According to HSE06+D3(BJ)//r2SCAN+rVV10, Ru4 adsorbed on single-layer 1T-SnS2 (most stable structure located, not reacted with the substrate) (remark: the same calculation in r2SCAN+rVV10 missed its lab check; a much lower form may have been missed; rests on an intact structure that is metastable against reacting with the surface; the program warned about an electronic state; the flat form isn't level) has a fragmentation energy, N → 2 + 2 atoms, both fragments adsorbed of 5.46 eV.